Simulation summary

Task: estimate the r²SCAN+rVV10 result for HfPoS (space group P3m1).
Answer: heat of formation -1.21 eV atom⁻¹